perovskite polymorph of PbTiO₃, (110) layer biaxially strained by 0%, P1 space group | r2SCAN+rVV10 (remark: not checked against measurements) | mean bond distance around Pb 2.659 Å | minimum Pb bond distance d_min 2.486 Å | effective number of neighbours coordinating lead 8.5 | greatest distance of any Pb atom from its ideal site 0.45 Å | mean bond distance around Ti 1.925 Å | minimum Ti bond distance d_min 1.775 Å